Simulation summary

interstitial H near the interface of SiO2 on Si0.75Ge0.25(110) strained to Si, 0.1 Å into the Si0.75Ge0.25 from interface 2, bonded to 1 O at charge +1, bonded to 1 Si at charge -1, Fermi level at the VBM of Si0.75Ge0.25, against H2 molecules; r2SCAN meta-GGA (remark: one site in one model; not checked against measurements); formation energy (charge 0): 1.35 eV; formation energy (charge -1): 1.42 eV
CCH2CH2C/Ir(111) adsorption system; RPBE//rev-vdW-DF2 (remark: the same calculation in rev-vdW-DF2 missed its lab check); formation energy (against CH4(g) and H2(g)): 4.03 eV
SiH2Br/Mo(321) adsorption system; r²SCAN+rVV10//rev-vdW-DF2 (remark: the same calculation in rev-vdW-DF2 missed its lab check); formation energy (against SiH4(g), HBr(g) and H2(g)): -3.55 eV
an N vacancy near the interface of Si3N4 on Si(001), 3.3 Å into the amorphous Si3N4 from interface 2, at a site bonded to 3 Si, Fermi level at the VBM of Si, against N2 molecules; r2SCAN meta-GGA (remark: one site in one model; not checked against measurements); formation energy (charge 0): 4.03 eV; formation energy (charge -1): 3.82 eV
SiH2(ads) on the mixed Mo–Si termination of tetragonal MoSi2(110); rev-vdW-DF2 (remark: this method missed its lab check); formation energy (against SiH4(g) and H2(g)): -1.06 eV
O_i in a-Ga-Zn-O (Ga:Zn = 1:2), at a site where it rests at charge 0 as a peroxide ion, with O bonded to Zn at 1.97 Å, Zn at 2.04 Å, Zn at 2.20 Å, and O bonded to Zn at 2.01 Å, Ga at 2.20 Å, Zn at 2.50 Å, Fermi level at the conduction band minimum, against ½O2; HSE06 hybrid DFT (remark: a learned potential made the glass; not checked against measurements, and a related check on crystals missed; a single hole may be bound too weakly; one site in one model); formation energy (charge -1): -0.20 eV
CF3/Rh(211) adsorption system; rev-vdW-DF2 (remark: this method missed its lab check); formation energy (against HF(g), CH4(g) and H2(g)): 1.96 eV
Ru(C2H5)F4 adsorbed on Ru(0001); RPBE//rev-vdW-DF2 (remark: the same calculation in rev-vdW-DF2 missed its lab check); formation energy (against Ru(s), CH4(g), HF(g) and H2(g)): 2.79 eV